Calculated properties

HSE06 run on B1 P2 Ru3 Sc3(10-10) (No. 189), d_slab = 11.3 Å finished: E_vac − EF = 3.53 eV
LDA run on MgZn2-type ScTc2(10-10), d_slab = 9.0 Å finished: E_vac − EF = 3.38 eV
PBEsol run on Co1 Ru1 Sc2(110) (No. 123), d_slab = 6.6 Å finished: E_vac − EF = 4.24 eV
HSE06 run on Cu3 Sb1 Te4(100) (No. 121), d_slab = 6.0 Å (remark: doubtful) finished: E_vac − EF = 5.29 eV
r²SCAN run on C1 Hf2(110) (No. 227), d_slab = 8.1 Å finished: E_vac − EF = 3.39 eV
WC run on Ag6 Au2 Sb1(010) (No. 71), d_slab = 17.4 Å finished: E_vac − EF = 3.99 eV
HSE06 run on Sr4ZnIn, (110) film, about 8 Å thick finished: E_vac − EF = 2.84 eV
rev-vdW-DF2 run on C4 Mo1 Ti3(11-20) (No. 166), d_slab = 6.1 Å finished: E_vac − EF = 3.95 eV
HSE06 run on Rh2Si (Pnma), (001) surface, 11.1 Å film finished: E_vac − EF = 4.70 eV
r²SCAN run on Sc7 Y3(010) (No. 12), d_slab = 4.7 Å finished: E_vac − EF = 2.69 eV
vdW-DF run on As1 Nb1 P2 Ta2(010) (No. 38), d_slab = 14.9 Å finished: E_vac − EF = 4.25 eV
r²SCAN+SOC run on P2 Y1 Zr1(10-10) (No. 166), d_slab = 11.0 Å finished: E_vac − EF = 3.84 eV
PBEsol run on RuIr4Co3 (P4/mmm), (110) surface, 7.5 Å film finished: E_vac − EF = 5.31 eV
PBEsol run on Cu3 O8 V2, (001)-oriented slab, approx. thickness 12 Å, S instead of the outermost O finished: E_vac − EF = 5.71 eV
r²SCAN run on Hf2 Ir2 La1(100) (No. 139), d_slab = 6.7 Å finished: E_vac − EF = 3.72 eV
WC run on orthorhombic PtSi (Pnma), (110) surface, 9.1 Å film finished: E_vac − EF = 4.74 eV; vs observed: PtSi (Pnma): work function = 5.4 eV (300 K)